Calculations on a (001)-oriented slab of CaIn2Ir4Ge4 (approximately 13 Å thick, indexed in the unit cell of the ordered structure) with PBEsol yield a density of states within about 0.2 eV of the Fermi level of 0.427 states/eV per atom.
Calculations on monoclinic Au2Ag3Zn6(100) (C2/m) (12.5 Å thick) with PBEsol yield a density of states within about 0.2 eV of the Fermi level of 0.285 states/eV per atom.
With r2SCAN, we obtain for the S_As defect in tetragonal In2AsSb (P4/nmm) (substituted fraction x = 1/8) a density of states within about 0.4 eV of the Fermi level of 0.351 states/eV per atom.
With MS2, we obtain for InAlGa2P3As (Pm) a hole mass (harmonic mean over directions) of 0.266 m_e and an energy of mixing from InGa3P3As and InAl3P3As in the Pm structure of -3.413 meV/atom.
With r2SCAN, we obtain for hexagonal CaAu2Al (P6_3/mmc) a formation energy of -0.7 eV/atom.
With r²SCAN+SOC, we obtain for the (0001) surface of Pd3AuBi6Sb2 (R-3) (7.9 Å film) (remark: doubtful: the cells may differ in a second way, such as a distortion that only some of them made, so their differences needn't come from the stated change) a density of states within about 0.2 eV of the Fermi level of 0.518 states/eV per atom.
With HSE06, we obtain for monoclinic Y2O3 a theoretical widest gap near the Fermi level of 5.664 eV and a theoretical gap between filled and empty levels of 5.664 eV. In the lab, Y2O3 (cubic, Ia-3) shows a band gap of 5.6 eV.
Calculations on monoclinic Mg3Pt7 (C2/m) with PBEsol yield a bulk modulus of 193 GPa.
Calculations on Cu3Au-type PdCu3 with r²SCAN+SOC yield a density of states within about 0.4 eV of the Fermi level of 0.356 states/eV per atom.
Calculations on Mg4Pd3In (P4/mmm) with HSE06 yield a formation energy of -0.7 eV/atom.
With LDA, we obtain for Zn substituting for Ge in GeS2 (I-42d) (1 in 10) a net spin moment of the cell of 1.917 μB and a largest spin moment on one atom of 0.167 μB.
Calculations on the V_O (q = 0) defect (4-fold site) in monoclinic LiH3O2 (C2/m) (48-atom supercell, referenced to the pure elements) with r²SCAN+D4 (remark: doubtful: it includes the strain energy of another functional's geometry) yield a formation energy of 4.1 eV.